Simulation summary

Ge2SiC [P-4m2], +3% biaxial strain in the (001) plane, other dimensions held by r2SCAN => theoretical Eg 0.0 eV
Al4SbAs3 [I-42m] by PBEsol => theoretical Eg 1.0 eV
BN [F-43m], at 4 GPa by GFN1-xTB (tight binding) => theoretical Eg 9.9 eV [lab value: BN (cubic, F-43m) at ambient pressure: band gap 6.4 eV]
rhombohedral NaN3, at 9 GPa by HSE06@PBE => theoretical Eg 4.8 eV
tetragonal PbTiO3, -3% biaxial strain in the (001) plane, other dimensions held by HSE06 => theoretical Eg 2.8 eV
Al4Sb3P [P-43m] by PBE => theoretical Eg 0.7 eV
D022 TiAl3, at 9 GPa by PBE => theoretical Eg 0.0 eV [lab value: TiAl3 (phase not stated) at ambient pressure: band gap 0 eV (metallic, no gap)]
hcp Cd, +0.75% biaxial strain in the (10-10) plane by PBEsol => theoretical Eg 0.0 eV [lab value: unstrained Cd (P63/mmc): band gap 0 eV (a metal, no gap)]
orthorhombic SiS2, +2.4% uniaxial strain along [100] by r2SCAN+rVV10 => theoretical Eg 3.2 eV
cubic ReO3 [Pm-3m], -1.2% biaxial strain in the (001) plane by PBEsol => theoretical Eg 0.0 eV [lab value: unstrained ReO3 (Pm-3m): band gap 0 eV (metallic, no gap)]
CaCN2 [R-3m] by r2SCAN => theoretical Eg 4.0 eV
NaInSe2 [R-3m] by GW (G0W0@PBE) => theoretical Eg 1.9 eV